DFT results

W4Mo3 (R-3m), +1.2% biaxial strain in the (0001) plane
functional: r²SCAN
a: 4.525 Å
c-axis lattice parameter: 18.96 Å
mass per unit volume: 15.16 g cm⁻³
average distance from each atom to its closest neighbor: 2.708 Å
d_min(Mo–first shell): 2.709 Å
largest Mo–ligand distance in the first coordination shell: 2.764 Å